First-principles data

## ZrSi2O6 (P-31m, no. 162)
r²SCAN results
direction-averaged hole mass m_h (harmonic mean): 1.796 m₀
G_VRH: 151.9 GPa
Young's modulus E in the Hill approximation: 383.2 GPa
stiffness matrix element C11: 511.8 GPa
stiffness matrix element C12: 174.0 GPa

## RbK2TlBr4 (P2/m, no. 10)
r²SCAN results
volume: 37.7 Å^3/atom